Computed values

DFT-HSE06 gives interstitial O near SiO$_{2}$ on the (0001)/(000-1) faces of 4H-SiC, model 3 (0.7 Å into the amorphous SiO2 from interface 1, the Si face, (0001), of 4H-SiC against SiO2, bonded to 1 C + 1 Si at charge +2, bonded to 2 Si at charge -2) (remark: one site in one model; one charge is only metastable; a charge may be bound only by the small cell; this method missed its lab check) a trap energy E$_{T}$ − E$_{V}$ for the 0/-1 transition, with E$_{V}$ of 4H-SiC of 3.59 eV, a 0/-1 transition level below the CBM of 4H-SiC of -0.45 eV, a 0/-1 CTL referenced to the VBM of amorphous SiO$_{2}$ of 6.13 eV, a (0/-1) charge transition level below the CBM of amorphous SiO$_{2}$ of 1.34 eV, a trap energy E$_{T}$ − E$_{V}$ for the -1/-2 transition, with E$_{V}$ of 4H-SiC of 3.73 eV and a -1/-2 transition level below the CBM of 4H-SiC of -0.59 eV.